First-principles data

## O-Co(C5H5)*-modified a-SiO2 (4.1 OH per square nanometre), the chemisorbed product of O-H* + CoCp2 → O-Co(C5H5)* + CpH, reaction Co(C5H5)* + H2 → CoH(C5H5)* + H* (with that H on an atom that held the fragment), surface cell area 1.45 nm²
r2SCAN+rVV10 results
remark: an unconfirmed saddle; one patch of a glass that a learned potential made; the precursor's own reaction is doubtful; the slab has a lower form
Bader charge of the reacting O atom at the transition state: -1.45 e
Bader charge of the reacting Co atom at the transition state: 0.74 e